Relaxed structures from a DFT study of SiF2 adsorbed on Pt(111)

They can include metastable forms and reference structures, such as a clean host or a free molecule. Learned potentials proposed many of the starting structures, and made any amorphous part.

A slab (F2Pt76Si), relaxed in rev-vdW-DF2 with the first 38 atoms held:
79
Lattice="12.1874 0 0 -6.0937 10.5546 0 0 0 22.5" pbc="T T F"
Pt 0 0 6
Pt 4.811 0.555 6
Pt 9.622 1.111 6
Pt 2.245 1.667 6
Pt 7.056 2.222 6
Pt -0.321 2.777 6
Pt 4.49 3.333 6
Pt 9.301 3.889 6
Pt 1.924 4.444 6
Pt 6.735 5 6
Pt -0.641 5.555 6
Pt 4.169 6.111 6
Pt -3.207 6.666 6
Pt 1.604 7.222 6
Pt 6.414 7.777 6
Pt -0.962 8.333 6
Pt 3.849 8.888 6
Pt -3.528 9.444 6
Pt 1.283 9.999 6
Pt 3.207 0.37 8.283
Pt 8.018 0.926 8.283
Pt 0.641 1.481 8.283
Pt 5.452 2.037 8.283
Pt 10.263 2.592 8.283
Pt 2.886 3.148 8.283
Pt 7.697 3.703 8.283
Pt 0.321 4.259 8.283
Pt 5.132 4.814 8.283
Pt -2.245 5.37 8.283
Pt 2.566 5.925 8.283
Pt 7.377 6.481 8.283
Pt 0 7.036 8.283
Pt 4.811 7.592 8.283
Pt -2.566 8.147 8.283
Pt 2.245 8.703 8.283
Pt -5.132 9.258 8.283
Pt -0.321 9.814 8.283
Pt 4.49 10.369 8.283
Pt 1.602 0.178 10.539
Pt 6.425 0.73 10.538
Pt 11.226 1.287 10.539
Pt 3.853 1.848 10.536
Pt 8.665 2.394 10.538
Pt 1.286 2.962 10.539
Pt 6.101 3.517 10.54
Pt -1.283 4.072 10.537
Pt 3.537 4.634 10.536
Pt 8.338 5.183 10.542
Pt 0.966 5.743 10.539
Pt -1.613 6.85 10.54
Pt 0.643 8.514 10.543
Pt -1.929 9.623 10.538
Pt 5.781 6.306 10.563
Pt 3.216 7.416 10.564
Pt -4.193 7.959 10.57
Pt 5.45 9.059 10.575
Pt 2.904 10.159 10.57
Pt 0.019 0.037 12.822
Pt 4.82 0.561 12.829
Pt 9.619 1.126 12.836
Pt 2.257 1.672 12.828
Pt 7.061 2.219 12.834
Pt -0.319 2.791 12.829
Pt 4.499 3.328 12.829
Pt 9.305 3.896 12.832
Pt 1.926 4.448 12.83
Pt 6.746 4.985 12.837
Pt -0.639 5.556 12.829
Pt 4.164 6.081 12.826
Pt -3.192 6.668 12.844
Pt 1.596 7.219 12.839
Pt -0.954 8.336 12.833
Pt -3.506 9.448 12.835
Pt 1.281 10.006 12.845
Pt 6.465 7.763 12.983
Pt 3.813 8.912 12.982
Si 5.133 8.324 14.781
F 4.641 7.184 15.791
F 5.627 9.472 15.782

A slab (F2Pt76Si), relaxed in rev-vdW-DF2 with the first 38 atoms held:
79
Lattice="12.1874 0 0 -6.0937 10.5546 0 0 0 22.5" pbc="T T F"
Pt 0 0 6
Pt 4.811 0.555 6
Pt 9.622 1.111 6
Pt 2.245 1.667 6
Pt 7.056 2.222 6
Pt -0.321 2.777 6
Pt 4.49 3.333 6
Pt 9.301 3.889 6
Pt 1.924 4.444 6
Pt 6.735 5 6
Pt -0.641 5.555 6
Pt 4.169 6.111 6
Pt -3.207 6.666 6
Pt 1.604 7.222 6
Pt 6.414 7.777 6
Pt -0.962 8.333 6
Pt 3.849 8.888 6
Pt -3.528 9.444 6
Pt 1.283 9.999 6
Pt 3.207 0.37 8.283
Pt 8.018 0.926 8.283
Pt 0.641 1.481 8.283
Pt 5.452 2.037 8.283
Pt 10.263 2.592 8.283
Pt 2.886 3.148 8.283
Pt 7.697 3.703 8.283
Pt 0.321 4.259 8.283
Pt 5.132 4.814 8.283
Pt -2.245 5.37 8.283
Pt 2.566 5.925 8.283
Pt 7.377 6.481 8.283
Pt 0 7.036 8.283
Pt 4.811 7.592 8.283
Pt -2.566 8.147 8.283
Pt 2.245 8.703 8.283
Pt -5.132 9.258 8.283
Pt -0.321 9.814 8.283
Pt 4.49 10.369 8.283
Pt 1.61 0.191 10.536
Pt 6.412 0.74 10.542
Pt 11.227 1.3 10.539
Pt 8.647 2.408 10.54
Pt -1.284 4.071 10.542
Pt 8.331 5.18 10.538
Pt 5.769 6.291 10.539
Pt -1.595 6.842 10.538
Pt 3.206 7.398 10.539
Pt -4.167 7.96 10.536
Pt 0.645 8.507 10.538
Pt 5.453 9.073 10.539
Pt -1.919 9.629 10.54
Pt 2.884 10.183 10.537
Pt 3.854 1.863 10.563
Pt 1.289 2.973 10.563
Pt 6.068 3.516 10.569
Pt 3.523 4.617 10.575
Pt 0.977 5.717 10.57
Pt 12.183 0.006 12.83
Pt 4.815 0.544 12.838
Pt 9.617 1.114 12.829
Pt 2.234 1.639 12.825
Pt 7.064 2.226 12.844
Pt -0.336 2.777 12.838
Pt 9.302 3.894 12.833
Pt 6.75 5.006 12.835
Pt -0.651 5.564 12.844
Pt 4.182 6.149 12.822
Pt -3.206 6.675 12.829
Pt 1.593 7.24 12.836
Pt 6.42 7.785 12.829
Pt -0.964 8.332 12.834
Pt 3.844 8.903 12.829
Pt -3.526 9.441 12.83
Pt 1.28 10.008 12.832
Pt 4.534 3.322 12.982
Pt 1.881 4.471 12.98
Si 3.199 3.881 14.779
F 2.709 2.736 15.785
F 3.689 5.027 15.783
